Calculated properties

WGe2 on ZnTe(110)
functional: r2SCAN meta-GGA
energy per unit interface area: 1.29 J/m^2